Calculated properties

| Crystal | Space group | System | Theory | Remark | Result |
|---|---|---|---|---|---|
| Ru | P6_3/mmc | Zn_Ru at the (10-11) CTB | PBEsol on r²SCAN geometries | not checked against measurements | segregation energy E_seg at the fault-plane site with the smaller atomic volume, negative if segregation is favourable -0.419 eV |
| O_Si in δ-Ni2Si(100) (Ni termination, depth 3.1 Å) | - | axes b < a < c, O relaxes off the site | RPBE on rescaled rev-vdW-DF2 geometries | the same calculation in rev-vdW-DF2 missed its lab check on pure metals | energy of segregation from the corresponding site 3.5 Å deep to this site (negative if favorable) -0.13 eV |